First-principles data

DFT-HSE06 predicts that monoclinic lithium magnesium manganese oxide (Li4MgMnO6) (space group C2) has a sizes of the largest moments within atomic spheres (Mn) of 2.71 μB and a sizes of the largest moments within atomic spheres (O) of 0.54 μB. r2SCAN with spin–orbit coupling gives tetragonal Ni6ZnGa intermetallic (space group P4/mmm) a magnetic anisotropy constant of 0.061 MJ/m³ and a magnetic anisotropy energy of 0.0056 meV per magnetic atom. r2SCAN+rVV10 gives monoclinic Cu2HgSnTeSe3 (space group Cm) a field gradient Vzz (Hg) of -3.07 ×10²¹ V/m² and a field gradient's asymmetry (Hg) of 0.46. r2SCAN+rVV10 gives YMgSb2 (space group P4/nmm) a states at Fermi level with spin-orbit coupling of 0.24 per eV per atom.